Co₂VGe (cobalt vanadium germanide) (#225) / r²SCAN / shear modulus 91 GPa / Young's modulus 241 GPa
Pt₂WO₅ (platinum tungsten oxide) (#12) / r²SCAN / volume 13 Å³ per atom
Mn₄Cu₂Au₂N (manganese copper gold nitride) (#139), (114) surface plane / r²SCAN / work function 4.7 eV
magnesium carbodiimide (#12) / DD-RSH-CAM / calculated band gap 6.2 eV
MgBeTe2 (Pna21) / r2SCAN+rVV10 / net moment 0.0 μB per atom
lanthanum orthovanadate (#88) / r²SCAN / energy of formation -3.3 eV per atom
silicon monoselenide (#138) / r2SCAN+rVV10 / energy of formation -0.4 eV per atom
GaSi₂Sb (#31) / r2SCAN+rVV10 / volume 24 Å³ per atom